[TeF₄(OH)]⁻ in aqueous solution, distorted square-pyramidal environment, total spin 0
functional: B3LYP-D4/C-PCM with no outer waters
largest harmonic wavenumber: 3725 cm^-1

biaxially strained (−3.0%) clean Si(001)-(2×1), neutral Ga atom on Si's site, 2.22 nm² slab cell
functional: r²SCAN+rVV10
average Ga–host bond length in the topmost atomic layer: 2.36 Å
mean distance from Ga in the second atomic layer to its bonded host neighbours: 2.44 Å
average Ga–host bond length, third atomic layer, between dimer rows: 2.40 Å
mean nearest-neighbour Ga–host distance in the third atomic layer, below a dimer row: 2.60 Å
mean bond length of Ga to its host neighbors in the fourth layer, inter-row site: 2.38 Å
mean host–Ga bond length for substitutional Ga in the fourth atomic layer under a dimer row: 2.39 Å